1. aniline adsorbed on bare In0.5Ga0.5As(110), undissociated, 0.69 molecules/nm²: r2SCAN+rVV10 (remark: this method missed its lab check; the alloy is an ordered stand-in) energy of adsorption, negative when adsorption is favorable -1.37 eV
2. amorphous In-Ga-Zn oxide (In:Ga:Zn = 4:2:3), O atom (bonded to 1 In and 2 Ga; 2.86 Å from the defect) at an O vacancy holding one H (charge +1; as H on metal; the missing O was bonded to 1 In, 1 Ga and 2 Zn; nearest metals Zn at 1.9 Å, Zn at 2.0 Å, Ga at 2.9 Å, Ga at 3.0 Å and In at 3.7 Å): r2SCAN meta-GGA (remark: such values missed their lab check; a learned potential made the glass; includes a lasting rearrangement of the glass) electric quadrupole coupling constant C_Q of the O-17 nucleus 4.79 MHz, asymmetry ηQ of the quadrupole coupling tensor 0.77
3. amorphous SiO₂ film surface with an areal OH density of 4.1/nm², reaction O-H* + Ru(acac)2(CO)2 → O-Ru(acac)(CO)2* + Hacac (Ru(acac)2(CO)2 = bis(acetylacetonato)dicarbonylruthenium) at a full inhibitor layer of bis(dimethylamino)dimethylsilane (bound by SiMe2(NMe2)2 + H* → SiC4H12N* + C2H7N; 2.1 per nm²), surface cell area 1.45 nm², p = 10 Pa: transition-state theory on HSE06-D3(BJ)//r2SCAN+rVV10 (remark: not checked against measurements; a structure isn't fully relaxed; from a constrained structure, not a true saddle; one patch of a glass that a learned potential made; the slab has a lower form; the top may be a constrained point on the way into the layer; with estimated vibrations) log10 of the rate constant from the adsorbed state in s⁻¹ at 250 °C -13.5
4. β-ZrF₄(100) carrying one extra ZrF₄ formula unit, reaction Zr* + 4 F* + Si(CH3)3(OCH3)(g) → ZrF3(OCH3)(g) + SiF(CH3)3(g) at the added Zr atom (originally bonded to 6 F), 1.54 nm^2 surface supercell: rev-vdW-DF2//r2SCAN+rVV10 (remark: r2SCAN+rVV10 missed its lab check on which materials etch) overall reaction energy per removed atom 1.18 eV
5. PH* + * → H* + P* on Al/Rh-terminated RhAl(110), with * a surface site: optB88-vdW//rev-vdW-DF2 (remark: the same calculation in rev-vdW-DF2 missed its lab check) forward barrier Ea,fwd, referenced to the adsorbed reactant 0.28 eV
6. amorphous InGaZnO4, O atom (bonded to 4 Zn; 3.15 Å from the defect) at an O vacancy holding one H (charge +1; as H on metal; the missing O was bonded to 1 In, 1 Ga and 1 Zn; nearest metals Ga at 2.0 Å, Zn at 2.0 Å, In at 2.5 Å, Zn at 3.2 Å and In at 3.4 Å): HSE06 on r2SCAN geometries (remark: such values missed their lab check; a learned potential made the glass; the sign means little, as η is near 1) electric quadrupole coupling constant C_Q of the O-17 nucleus -2.00 MHz
7. O at the Σ11 (113)[1-10] symmetric tilt grain boundary in fcc Ir, most stable interstitial site, one solute atom per 0.86 nm²: r2SCAN meta-GGA (remark: this method missed its lab check) segregation energy relative to a substitutional site in bulk Ir (negative = favorable segregation) -0.13 eV
8. GaMe3 adsorbed on TiN(111), with a full layer of O in the places of the next N, and H on one O in three, undissociated, 1.08 molecules/nm²: rev-vdW-DF2 (remark: not checked against measurements; an idealized termination) energy of adsorption, negative when adsorption is favorable -0.95 eV
9. O₂ adsorption on Ru/Si-terminated CsCl-type RuSi(110): detailed balance with unit sticking on rev-vdW-DF2 (remark: this method missed its lab check on binding energies) log10 k_des(200 °C) in s⁻¹ 0.0, log10 k_des(300 °C) in s⁻¹ 2.9, log10 k_des(400 °C) in s⁻¹ 4.9
10. splitting of CoH(PF₂)(PF₃)* into CoH(PF₃)* + PF₂* on the mixed aluminum/cobalt-terminated CoAl(110) surface: harmonic transition-state theory on optB88-vdW//rev-vdW-DF2 (remark: the same calculation in rev-vdW-DF2 missed its lab check on barriers) log10(k1/s⁻¹), forward step, T = 200 °C 5.0, log10(k1/s⁻¹), forward step, T = 300 °C 6.4, log10(k1/s⁻¹), forward step, T = 400 °C 7.3
11. A-type La₂O₃, Hᵢ–Hᵢ, charge -1, spin 1/2, about C2 symmetry, nucleus: La with 7 O at 2.35 to 2.74 Å, 4.8 Å from the atom with the most spin, mean of 2 alike: PBEsol on HSE06 geometries (remark: this charge is never the stable one; the isotropic part lacks core polarization) ¹³⁹La isotropic hyperfine coupling constant 26.4 MHz, anisotropic ¹³⁹La hyperfine coupling constant b (A∥ = a + 2b) 4.80 MHz
12. Si(100) (2×1) reconstructed surface with every dimer atom capped by one H, reaction AsH3 → AsH2* + H* (opening one of the surface's Si-Si bonds), simulation cell cross-section 1.18 nm²: ωB97M-V//r2SCAN+rVV10 (remark: r2SCAN+rVV10 missed its lab check on barriers) Ea from the adsorbed state 1.99 eV, energy of the transition state with respect to the separated reactants 1.71 eV
13. α-Al₂O₃ (R3̄c), C_Al–Hᵢ, charge +2, C1 symmetry, local vibrational mode: the 4th highest of 6, a bend or wag of H across its bond to O: r2SCAN meta-GGA (remark: may depend on the cell's size and k-points) Δω_harm (H→D at the defect) -348.8 cm-1, H/D wavenumber ratio in the harmonic approximation on deuteration of the defect 1.361, change in harmonic vibrational frequency on ¹⁸O labelling of one ¹⁶O lying 1.01 Å from the H of the defect -2.4 cm-1
14. gas-phase reaction Ga(OMe)3 → GaH(OMe)2 + HCHO: CCSD(T)//PBE0-D3(BJ) (remark: not checked against measurements) single-step enthalpy barrier at 298 K 173.6 kJ mol⁻¹
15. reaction H2* → 2 H* on Si-terminated tetragonal MoSi2(112) precovered with 12.1 Si per nm², cell cross-section 1.24 nm^2: rev-vdW-DF2 (remark: the surface itself rearranges; the layer rearranges into a lower form than its reference) d(H–H) at the saddle point for the bond being cleaved 0.86 Å, ν_imag of the transition state (magnitude, slab frozen) 409 cm-1, Q_ads^TS (Bader, net) -0.16 e, zero-point energy correction to the forward activation energy 0.01 eV
16. (O₂)_i in a-Ga₂O₃, adjacent to a void, where the charge 0 state is a triplet O₂ molecule with no metal bound to either O, Fermi energy at the conduction band edge, relative to gaseous O₂: r2SCAN meta-GGA (remark: a learned potential made the glass; not checked against measurements, and a related check on crystals missed; without dispersion; one site in one model; in a larger cell the conduction band may take its electrons) ΔEf (charge -1) 0.64 eV
17. gas-phase reaction SeH(OMe) → SeH + OMe: a collision-limit estimate on CCSD(T)//PBE0-D3(BJ) (remark: not checked against measurements) log10(k∞,max/s⁻¹) at 200 °C -6.4, log10(k∞,max/s⁻¹) at 300 °C -2.3, log10(k∞,max/s⁻¹) at 400 °C 0.5
18. an O vacancy near the interface of amorphous SiO2 on amorphous InGaZnO4 (model 2), 1.2 Å into the amorphous InGaZnO4 from interface 1, total charge +2, reaction: H in the O vacancy + H on a nearby anion → the vacancy + H2: HSE06 hybrid DFT (remark: one path at one site in one model; not checked against measurements) ETS − EFS 0.16 eV
19. short-circuited TiN(111)/AlN(0001)/TiN(111) capacitor with a wurtzite film and Ti-terminated electrodes, tFE = 8 cation layers, TiN (rock salt) strained to the FE, abrupt interfaces, single domain: TASK on r2SCAN+rVV10 geometries (remark: not checked against measurements; sensitive to spin) electric field across the film thickness (negative when opposing the polarisation) 3.0 MV/cm
20. gas-phase electron–TaOI collision process yielding the TaO⁺ fragment ion, a neutral I atom and 2 free electrons: PBE0-D3(BJ)//ωB97X-D3(BJ) (remark: not checked against measurements; includes a large, rough spin-orbit shift; a ground state's spin is unsure) Eth (thermochemical, 0 K) 10.95 eV
21. C in place of one Mo atom 4.6 Å below the Mo(100) surface, C relaxes off the site: RPBE on rescaled rev-vdW-DF2 geometries (remark: the same calculation in rev-vdW-DF2 missed its lab check on pure metals) formation energy of substitutional C at the Mo site with respect to CH₄(g) − 2 H₂(g) and Mo(s) 3.97 eV
22. clean W(110), reaction [C3H7O]* + Mo(CO)6 → [C3H7O]Mo(CO)5* + CO at a full inhibitor layer of isopropanol (bound by iPrOH → C3H7O* + ½ H2; 4.0 per nm²), less one molecule per cell,, surface cell area 1.48 nm², p = 10 Pa: transition-state theory on rev-vdW-DF2//r2SCAN+rVV10 (remark: not checked against measurements; from a constrained structure, not a true saddle; other bonds change too; the top may be a constrained point on the way into the layer; with estimated vibrations) log10 of the back-reaction rate constant in s⁻¹ at 250 °C -19.3
23. first transition state in the aqueous cleavage of the Si-B bond of Si(OH)3-BH3⁻ (a cluster model of boron-doped silicon) by HF2⁻, 3 further explicit waters, etchant at 1 mol/L, direct path with no adduct; at this point: H transfer: ωB97M-V/SMD//B3LYP-D4 (remark: continuum solvation is poor at so high a charge) WBI(Si–B_leaving) 0.86, IAO atomic charge at the Si centre 1.67 e, IAO charge on the leaving B -0.69 e
24. bare amorphous HfO2, top Hf atom (originally bonded to 5 O) carrying 3 acac (the surface has 3 H on its O atoms), 1.19 nm² cell: r2SCAN+rVV10 (remark: a state may be metastable; crowded by its periodic images; one patch of a glass that a learned potential made) q_Bader(Hf) 2.75 e, combined Bader charge of the ligands -2.11 e, outward displacement Δz of the hafnium atom 2.37 Å, shortest Hf-surface bond distance, d_min 1.99 Å, number of remaining Hf–surface bonds 2
25. In-Zn-O in the amorphous phase (In:Zn at. ratio 5:1), In atom (neighbours O at 2.10, 2.12, 2.15, 2.18 and 2.22 Å; nearest metal In at 3.20 Å; 3.93 Å from the defect) at an O vacancy (charge +1; the missing O was bonded to 3 In; nearest metals In at 2.1 Å, In at 2.5 Å, In at 2.6 Å, In at 3.1 Å and In at 3.3 Å): r2SCAN meta-GGA (remark: a learned potential made the glass; it may ionize in a larger cell; this form is never the stable one in HSE06) s-channel spin population in the atom's projector augmented-wave sphere 0.005 electrons, p component of the local spin magnetization in the PAW sphere 0.000 electrons, local d spin magnetization in the PAW sphere 0.000 electrons
26. gaseous Me2SO2, name: dimethyl sulfone: ωB97M-V without VV10//ωB97X-D3(BJ) (remark: not checked against measurements) average static electronic dipole polarizability 7.85 Å3
27. tetragonal P42/nmc phase of HfO₂ with Y (6.25% of cation sites) and Ce (3.12% of cation sites), charge-balanced by vacancies on 1.56% of the O sublattice, stress-free, Hf₂₉Y₂CeO₆₃ SQS supercell, one configuration: r2SCAN+rVV10 ECN of O 3.4, mean bond length at O sites 2.148 Å
28. C (Fd3̄m), F_C defect, charge -1, spin 1, about C3v symmetry, nucleus: C with 4 C at 1.48 to 1.56 Å, 1.48 Å from the atom with the most spin, mean of 6 alike: r2SCAN on HSE06 geometries spin-up minus spin-down electron count in the atom's Voronoi cell -0.007 electrons
29. amorphous phase of In-Ga-Zn-O with 3:1:1 cation stoichiometry, O atom (bonded to 2 In and 1 Ga; 1.94 Å from the defect) at interstitial H (charge -1; as a hydroxyl; nearest metals In at 2.7 Å, In at 2.7 Å, In at 2.9 Å, In at 3.0 Å and Ga at 3.0 Å): LAK on r2SCAN geometries (remark: such values missed their lab check; a learned potential made the glass; metals trap two of the electrons, and in HSE06 such forms are almost never as stable as charge +1; the sign means little, as η is near 1) electric quadrupole coupling constant C_Q of the O-17 nucleus -2.87 MHz
30. CoSi2 (Fm-3m), Ta on Si's site: RPBE + defect scattering theory (remark: not checked against measurements) residual resistivity increase per at.% of defects, dilute limit 10.7 μΩ cm per at.%
31. ZnO (hexagonal, P63mc) with 6.25% Sb occupancy on the Zn site (2.6×10²¹ cm⁻³), periodic array of neutral dopants, at the undoped r2SCAN lattice, site symmetry 1, no spin-orbit coupling: r2SCAN meta-GGA (remark: not checked against measurements; another form is close in energy, and other methods may prefer it) Fermi energy referenced to the CBM (RBA, dopant-free host, same electron density) 1.769 eV, DOS at the Fermi level in the rigid-band approximation (undoped host, same electron density) 3.3e+21 per eV per cm³
32. a free-standing (100) film of 16 cation layers cut from tetragonal (P42/nmc) ZrO2, indexed on a 3.6 × 3.6 × 5.2 Å cell, bare: one-shot HSE06 on r2SCAN+rVV10 orbitals and geometries (remark: not checked against measurements) E_surf (mean of both faces) 1.26 J m⁻², energy above the bulk monoclinic (P21/c) polymorph 280.6 meV per cation, parent-crystal ΔE vs. bulk monoclinic (P21/c) 96.6 meV per cation